Calculated properties

We ran r²SCAN on Co5 Cu1 (Cmmm) (+2.25% biaxial strain in the (100) plane, other dimensions held) and found that its net spin moment is 1.57 μ_B/atom. When Co5 Ni4 (I4/mmm) (+2.25% shear strain between [001] and [110]) is calculated with BEEF-vdW, the net spin moment is 1.17 μ_B/atom. When Co1 Cu10 Ru1 (Cm) (Cm order) is calculated with r²SCAN, the net spin moment is 0.22 μ_B/atom. We ran HSE on Am2 Br1 Cl1 O2 (P4mm) and found that its net spin moment is 2.00 μ_B/atom. We ran SOGGA on MgFeCl6 (R-3) (spins alternating (10-10) planes) and found that its net spin moment is 0.00 μ_B/atom. When Mn3 Ni5 (Cmmm) (+1% uniaxial strain along [010]) is calculated with SOGGA, the net spin moment is 1.64 μ_B/atom. When Co1 Ni9 Sn2 (P4/mmm) is calculated with r²SCAN, the net spin moment is 0.42 μ_B/atom. We ran PBE0 on Cl6 Co1 Ti1 (R-3) and found that its net spin moment is 0.38 μ_B/atom.